Simulation summary

With r2SCAN ΔSCF on r2SCAN+rVV10 geometries, we obtain for a surface Ti atom (bonded to 5 N, and to Cl of the adsorbate; 0.1 Å above the adsorbate-free surface's top heavy atom; one of 2 alike) beside the adsorbed product of the step MoO2Cl* → MoO2* + Cl* (earlier: MoO2Cl2 dissociates at its bond to Cl) on clean TiN(100) (at a coverage of 0.86/nm²) (remark: its lab check passed, but had no case like this; its calibration, in a metal, may not carry over; the product may have lower forms) an E_B(Ti 2p3/2) (E_F = 0, calibrated to one experimental line) of 455.36 eV.
With r2SCAN ΔSCF on r2SCAN+rVV10 geometries, we obtain for a surface Ti atom (bonded to 8 Si, and to N of the adsorbate; level with the adsorbate-free surface's top heavy atom; one of 2 alike) beside intact adsorbed benzotriazole on bare, unpassivated (001) surface of the C54 polymorph of TiSi2 (at a coverage of 0.64/nm²) (remark: its lab check passed, but had no case like this; the thin slab distorts; the surface is metastable, as it has a lower form; its calibration, in a metal, may not carry over) an E_B(Ti 2p3/2) (E_F = 0, calibrated to one experimental line) of 453.97 eV.